The band of the antisymmetric C-H stretch of CH3 bonded to Si (6 modes per cell) at the reacting site before the step O-SiMe3* + AlMe2(OiPr) → O-AlMe(OiPr)* + SiMe4 (earlier: SiMe3(NMe2) binds at O-H and loses NMe2 as HNMe2) on alpha-cristobalite SiO2 (101) surface carrying 4.9 × 10¹⁴ single silanols/cm² (1.6 nm² per periodic cell) was studied in r2SCAN+rVV10, where its bond length averaged over the stretching bonds equals 1.095 angstrom and its Cartesian harmonic force constant k coupling the two atoms along their bond equals 30.0 eV/Å².

Within r2SCAN+rVV10, the band of the antisymmetric N-C stretch of CH3 bonded to N (one mode per cell) at the reacting site after the step Ge-H* + SiMe3(NMe2) → Ge-NMe2* + SiHMe3 on dimerized Ge(100) slab (2×1 reconstruction, one terminal H per dimer atom) (1.3 nm² per periodic cell) (remark: the product may have lower forms) is found to have a bond length averaged over the stretching bonds of 1.453 angstrom and a Cartesian harmonic force constant k coupling the two atoms along their bond of 20.1 eV/Å².

Within GGA-PBEsol, the band of the C-C stretch of CH bonded to two C (mixed with the antisymmetric deformation of CH3 bonded to C; bend of CH bonded to two C; the lower in wavenumber of 2 such; one mode per cell) at the reacting site after the step O-H* + Hf(MeCp)2Me(OMe) → O-Hf(MeCp)2(OMe)* + CH4 on hydroxylated α-Al2O3(0001) surface with 15.3 bridging OH groups per nm² (1.4 nm² per periodic cell) (remark: the product may have lower forms) is found to have a bond length averaged over the stretching bonds of 1.398 angstrom.

Within rev-vdW-DF2, the band of the antisymmetric Hf-O stretch of OH bonded to two Hf (one mode per cell) at the reacting site after the step O-H* + O-MoO2Cl* → (O)2MoO2* + HCl (earlier: MoO2Cl2 binds at O-H and loses Cl as HCl) on hydroxylated (001)-oriented monoclinic HfO2 surface with 7.6 × 10¹⁴ bridging OH/cm² (1.1 nm² per periodic cell) (remark: the product may have lower forms) is found to have a bond length averaged over the stretching bonds of 2.047 angstrom.